Compound & Space group & Functional & Remark & Energy relative to the composition-weighted average of In2Al3As4Bi and In2Ga3As4Bi in their I-4m2 forms [meV/atom] \\
\hline
In4Al5GaAs8Bi2 & C2 & HSE06 & doubtful: it includes the strain energy of another functional's geometry & -2.017 \\